Q: What does HSE12s give for NiAl₂ in Cmcm, No. 63?
A: The density of states within about 0.2 eV of the Fermi level is 0.330 states/eV per atom.

Task: estimate the r²SCAN result for Ge3C in P3m1 (-2.4% biaxial strain in the (10-10) plane).
Answer: density of states within about 0.2 eV of the Fermi level 0.144 states/eV per atom, Drude plasma energy (mean over directions) 2.528 eV, energy relative to the unstrained cell 14.78 meV/atom, mean in-plane stress, positive in tension -5.917 GPa and mean Fermi velocity 4.273 10⁵ m/s

Q: What does GGA-PBEsol give for L12 MnPt₃ (+0.8% biaxial strain in the (110) plane)?
A: The density of states within about 0.2 eV of the Fermi level is 0.824 states/eV per atom, the mean Fermi velocity is 4.019 10⁵ m/s, the spin polarisation near the Fermi level is 29.05 %, the largest spin moment on one atom is 3.783 μB, the energy relative to the unstrained cell is 2.496 meV/atom and the mean in-plane stress, positive in tension is 3.354 GPa.
Experiment gives unstrained MnPt3 (Cu3Au type, Pm-3m) an ordered moment of 3.6 μB (for Mn, 77 K, neutron diffraction and magnetization).

Task: estimate the LDA (VWN) result for Nb₃TiC₄ in Cmmm, No. 65.
Answer: density of states within about 0.2 eV of the Fermi level 0.353 states/eV per atom

Q: What does r²SCAN give for LaPtPdIn in R3m, No. 160?
A: The density of states within about 0.2 eV of the Fermi level is 0.503 states/eV per atom, the mean Fermi velocity is 5.646 10⁵ m/s, the Drude plasma energy (mean over directions) is 5.133 eV, the Drude plasma energy (in the basal plane) is 5.754 eV, the Drude plasma energy (along c) is 3.582 eV and the resistivity times mean free path, ρλ (mean over directions) is 13.02 10⁻¹⁶ Ω m².

Task: estimate the optB88-vdW result for Nb3V2Cr in Cmmm (+1.2% biaxial strain in the (001) plane).
Answer: density of states within about 0.2 eV of the Fermi level 1.444 states/eV per atom

Q: What does r²SCAN give for TiRu4Al3 in I4/mmm?
A: The density of states within about 0.2 eV of the Fermi level is 0.715 states/eV per atom.

Q: What does optB88-vdW give for Ni₇Hg in Fm-3m, No. 225?
A: The density of states within about 0.2 eV of the Fermi level is 1.485 states/eV per atom, the spin polarisation near the Fermi level is -71.63 % and the largest spin moment on one atom is 0.532 μB.

Q: What does r²SCAN give for Hf2TaNbC4 in P2/m?
A: The density of states within about 0.2 eV of the Fermi level is 0.290 states/eV per atom.

Task: estimate the BEEF-vdW result for Cu2Al in Cmcm.
Answer: density of states within about 0.2 eV of the Fermi level 0.293 states/eV per atom

Task: estimate the DFT-LDA result for MgSn2HgSe4 in P2/m.
Answer: density of states within about 0.2 eV of the Fermi level 0.228 states/eV per atom

Q: What does DFT-LDA give for MgPd₂Ga in Cmcm, No. 63?
A: The density of states within about 0.2 eV of the Fermi level is 0.382 states/eV per atom.